Computed values

compound; case; theory; remark; thermochemical threshold Eth(0 K) [eV]
the gas-phase dissociative electron attachment e⁻ + SiH2FCl → SiH2F + Cl⁻; -; PBE0-D3(BJ)//ωB97X-D3(BJ); not checked against measurements; 1.27
dissociative electron capture by gaseous Te(CF3)Cl to give Te(CF3)⁻ and atomic chlorine; -; r2SCAN-D4//ωB97X-D3(BJ); not checked against measurements; 0.03
gas-phase dissociative electron attachment e⁻ + ZnH(iPr) → Zn(iPr) + H⁻; -; ωB97M-V//ωB97X-D3(BJ); not checked against measurements; 2.51
gas-phase dissociative electron attachment e⁻ + Zr(iPr)Cl3 → ZrCl3 + iPr⁻; -; B2GP-PLYP-D3(BJ)//ωB97X-D3(BJ); not checked against measurements; 3.09
Cl-atom loss on electron ionization of gaseous SiFClI (products: SiFI⁺ + Cl + 2 e⁻); -; PBE0-D3(BJ)//ωB97X-D3(BJ); not checked against measurements; 12.32
electron-attachment-induced cleavage of vapor-phase MoOCl4 into neutral MoOCl3 and the atomic chlorine anion; -; ωB97M-V//ωB97X-D3(BJ); not checked against measurements; -1.76
gas-phase ion-pair formation e⁻ + Zr(OEt)3 → Zr(OEt)2⁺ + OEt⁻ + e⁻; -; B2GP-PLYP-D3(BJ)//ωB97X-D3(BJ); not checked against measurements; 9.22
gas-phase dissociative electron attachment e⁻ + RhCp(CO)(CNMe) → Rh(CO)(CNMe)⁻ + Cp; CNMe: methyl isocyanide; ωB97M-V//ωB97X-D3(BJ); not checked against measurements; 2.36
the gas-phase dissociative ionization e⁻ + ZrCl3(OAc) → ZrCl3 + OAc⁺ (rearranged) + 2 e⁻; -; B2GP-PLYP-D3(BJ)//ωB97X-D3(BJ); not checked against measurements; 12.99
the gas-phase ion-pair formation e⁻ + GaHBr → GaBr⁺ + H⁻ + e⁻; -; CCSD(T)//ωB97X-D3(BJ); not checked against measurements; 9.87
gas-phase ion-pair formation e⁻ + MoF5(SMe) → MoF4(SMe)⁺ + F⁻ + e⁻; -; ωB97M-V//ωB97X-D3(BJ); not checked against measurements; 8.96
gas-phase dissociative ionization e⁻ + ZrCl2(NMe2) → ZrCl2⁺ + NMe2 + 2 e⁻; -; r2SCAN-D4//ωB97X-D3(BJ); not checked against measurements; 11.16